Ru (elemental ruthenium) (space group #194), Arᵢ, under 1 bar of Ar, if no compound forms by r2SCAN+rVV10 on rescaled r2SCAN geometries (remark: not checked against measurements; the small cell strains the interstitial, raising its energy) -> log₁₀ solubility of Ar (Ar/host atomic ratio) at 100 °C -197.7, log₁₀ solubility of Ar (Ar/host atomic ratio) at 400 °C -112.8, log₁₀ solubility of Ar (Ar/host atomic ratio) at 800 °C -73.4